Computed values

Within SCAN, Pb6SnS7 in R-3 (remark: doubtful: it includes the strain energy of another functional's geometry) is found to have a formation energy from the elements of -0.59 eV atom⁻¹.
Within LAK, HgZnSSe in P3m1 is found to have a formation energy from the elements of -0.47 eV atom⁻¹.
Within PET-OMat-S (machine-learned potential), Ni4CuAl3 in P4/mmm is found to have a formation energy from the elements of -0.51 eV atom⁻¹.
Within DFT (PBEsol), HfSi5C3Ge3 in P3m1 is found to have a formation energy from the elements of 0.05 eV atom⁻¹.
TiWN2 in Pmm2 was studied in PET-MAD-S 1.6 (machine-learned potential), where its formation energy from the elements equals -1.20 eV atom⁻¹.
TiNbVN3 in Imm2 was studied in MACE-MPA-0 (machine-learned potential), where its formation energy from the elements equals -1.25 eV atom⁻¹.
KLuTi2O6 in Amm2 was studied in DFT (r2SCAN), where its formation energy from the elements equals -3.24 eV atom⁻¹.
Within DFT (PBEsol), MnTi2SnO6 in R3 is found to have a formation energy from the elements of -2.29 eV atom⁻¹.
ScInGa2O6 in R3 was studied in MACE-MPA-0+D3(BJ) (machine-learned potential), where its formation energy from the elements equals -2.40 eV atom⁻¹.
Sc2InYN4 in P4/mmm was studied in SevenNet-0 (machine-learned potential), where its formation energy from the elements equals -1.31 eV atom⁻¹.
Within SevenNet-l3i5 (machine-learned potential), Yb3SnO in Pm-3m is found to have a formation energy from the elements of -1.79 eV atom⁻¹.
Cu3Au-type Pt3Zn was studied in rev-vdW-DF2, where its formation energy from the elements equals -0.31 eV atom⁻¹.